{"formula": "BrISr", "case": "freestanding sheet", "xc": "PBEsol", "remark": "doubtful", "ionization energy [eV]": 6.7}